compound & system & functional & remark & result \\
\hline
Ru(CH3C(CH)C(CH2)CH3)(ads) on Ru(10-11) & - & RPBE//rev-vdW-DF2 & the same calculation in rev-vdW-DF2 missed its lab check & energy of formation from Ru(s), CH4(g) and H2(g) 6.55 eV \\
Cl on O's site in amorphous InGaZnO4 (cooled at 270 K/ps) & at an O site originally bonded to Zn at 1.89 Å, Zn at 1.95 Å, Zn at 2.10 Å, In at 2.17 Å, Fermi level at the conduction band minimum, against ½Cl2 and ½O2 & HSE06 & a learned potential made the glass; not checked against measurements; one site in one model; includes a lasting rearrangement of the glass & E_f (q = +1) 0.81 eV; E_f (q = -1) 1.51 eV \\